Simulation summary

- dissociation step *Rh(PF3)3 → *Rh(PF3)2 + *PF3 on the (110) facet of RhAl terminated by both Al and Rh: RPBE//rev-vdW-DF2 (remark: this method puts whole depositions too far uphill) energy change of the surface reaction, each species adsorbed on its own -0.85 eV
- a-InGaZnO (In:Ga:Zn = 4:2:3), O atom (bonded to 3 In and 1 Zn; 3.19 Å from the defect) at an O vacancy holding two H (charge +2; as one H on metal and a hydroxyl; the missing O was bonded to 3 In; nearest metals In at 2.1 Å, In at 2.5 Å, Zn at 2.8 Å, In at 2.9 Å and Zn at 3.4 Å): r2SCAN (remark: such values missed their lab check; a learned potential made the glass) ¹⁷O quadrupole coupling constant (C_Q) -1.16 MHz, asymmetry ηQ of the quadrupole coupling tensor 0.46
- a free-standing (101) film of 8 cation layers cut from polar orthorhombic (Pca21) ZrO2, polar axis c, with 3 × (O replaced by NH) on each face per 37 Å² cell, faces named by its polarization as cut: r²SCAN+rVV10 (remark: not checked against measurements; the film left that phase as it relaxed, and what it became depends on the search) separation of cation layers 7 and 8 (layer 1 at the face with positive polarization charge) 1.527 Å
- freestanding Hf0.5Zr0.5O2 membrane with (001) faces and 6 cation layers, derived from the polar oIII polymorph (Pca2_1), polar axis c, Hf and Zr in alternate planes, with 1 H2O taken up on each face per 26 Å² cell, faces named by its polarization as cut: HSE06 on r²SCAN+rVV10 geometries (remark: not checked against measurements; the film left that phase as it relaxed, and what it became depends on the search) surface excess energy per unit area relative to the parent crystal and gaseous H2O at 0 K, averaged over both sides 0.458 J/m2, E_rel w.r.t. monoclinic P21/c bulk and H2O(g) at 0 K 193.1 meV per cation
- loss of one H atom from adsorbed CH3CNCH3 to the surface, forming CH3CNCH2* and H*, on Al-terminated CuAl2(001) (θ phase): harmonic transition-state theory on RPBE//rev-vdW-DF2 log10(k1/s⁻¹), forward step, T = 200 °C 3.8, log10(k1/s⁻¹), forward step, T = 300 °C 5.2, log10(k1/s⁻¹), forward step, T = 400 °C 6.3, log₁₀(k_−1/s⁻¹), reverse step, per site with θ = 1 for each reacting adsorbate, T = 300 °C 7.1
- gas-phase reaction Pd(thd)2 → Pd(thd) + thd, thd: 2,2,6,6-tetramethyl-3,5-heptanedionato: a collision-limit estimate on PBE0-D3(BJ) (remark: not checked against measurements) log10 k∞ (s⁻¹), upper bound, 200 °C -15.6, log10 k∞ (s⁻¹), upper bound, 300 °C -8.8, log10 k∞ (s⁻¹), upper bound, 400 °C -4.0
- α-alumina, interstitial gold, net spin 0 μB at charge +5 and 1 μB at charge +4: HISS (remark: the same atoms are lower as another defect; one charge is never the lowest (negative U); an unsure charge correction) generalised configuration coordinate offset ΔQ between the +5 and +4 charge states 1.59 amu^½ Å, maximum ionic displacement between the +5 and +4 charge states 0.19 Å
- bare Si(100), with buckled dimers (p(2×2)), band of the rock of CH3 bonded to N (mixed with the rock of CH3 bonded to C; the lower in wavenumber of 2 such; 7 modes per cell) at the reacting site after the step Hf(NEtMe)4 → Hf(NEtMe)3* + NEtMe*, 1.2 nm² cell: r²SCAN+rVV10 (remark: the product may have lower forms) assigned motion's contribution to the vibrational band 52 %
- the reaction Ru(CH2)* → Ru* + CH2* on Ru(0001): harmonic transition-state theory on r²SCAN+rVV10//rev-vdW-DF2 (remark: the same calculation in rev-vdW-DF2 missed its lab check on barriers) log10(k1/s⁻¹), forward step, T = 200 °C 11.0, log10(k1/s⁻¹), forward step, T = 300 °C 11.3, log10(k1/s⁻¹), forward step, T = 400 °C 11.5, log₁₀(k_−1/s⁻¹), reverse step, per site with θ = 1 for each reacting adsorbate, T = 300 °C 9.1
- clean anatase TiO2(101) surface, reaction HfCl4 → HfCl3* + Cl* (dissociative adsorption), 1.16 nm² cell: r²SCAN+rVV10 new Hf-O bond length in the product 1.94 Å, new Cl-Ti bond length in the product 2.23 Å
- Si2CN4 (silicon carbodiimide nitride) (No. 41), germanium at the silicon position: r2SCAN Bader charge of the Ge atom in charge state 0 2.26 e
- P42/nmc tetragonal Hf0.5Zr0.5O2, La on 6.25% of cation sites, compensating O vacancies on 1.56% of O sites, clamped to the polar phase's (111) plane at 0% biaxial strain, in its own lowest orientation, one quasi-random Hf15Zr15La2O63 cell: r²SCAN+rVV10 (remark: the tetragonal cell is distorted, and is tetragonal only on average) mean Bader charge on La atoms 2.15 e, mean Bader charge on Hf atoms 2.73 e, mean Bader charge on Zr atoms 2.69 e, mean Bader charge on O atoms -1.36 e